1. Pt₂Ti₂Mg in P4/mbm: PET-OMAD-S (machine-learned potential) atomic volume 17 Å³/atom